Calculated properties

- bare Cu(111), ordered monolayer of the phosphonic acid C8H19O3P (R-PO(OH)2 → RPO3* + H2, R = octyl), 5.21 molecules per nm², 2 per cell: rev-vdW-DF2 (remark: this kind of calculation missed its lab check; such changes were mostly too negative; includes a rearrangement of the surface) work-function modification Δϕ due to the coating -0.56 eV